r²SCAN+rVV10 gives CsI4 (space group P21/c) a G of 5 GPa and a Young's modulus of 14 GPa.

r²SCAN+D4 gives Tb3NS3 (space group Pnma) a G of 39 GPa and a Young's modulus of 99 GPa.

r2SCAN meta-GGA gives IrTc (space group P-6m2) a G of 210 GPa and a Young's modulus of 527 GPa.

r²SCAN+rVV10 gives Pb23CrSn8Te32 (space group Cm) a G of 24 GPa and a Young's modulus of 59 GPa.